Formula  Method  Remark  Reaction energy (each species adsorbed separately) [eV]
surface reaction RuF5* + AlCl3* ⟶ AlCl3F* + RuF4* on the Al-terminated RuAl(100) slab  RPBE//rev-vdW-DF2  this method puts whole depositions too far uphill  -1.99
dissociation of adsorbed CCCHCO into adsorbed CHCC and CO on the Si-terminated CoSi2(111) surface  r²SCAN+rVV10//rev-vdW-DF2  not checked against measurements  -0.44